r2SCAN gives CuTa3 (Cmmm, No. 65) a mean Bader basin volume (Ta) of 17.1 Å³ and a mean Bader basin volume (Cu) of 14.8 Å³. r2SCAN gives Ag2CuLa3 (Cmmm, No. 65) a mean Bader basin volume (La) of 24.7 Å³, a mean Bader basin volume (Cu) of 26.0 Å³ and a mean Bader basin volume (Ag) of 29.5 Å³.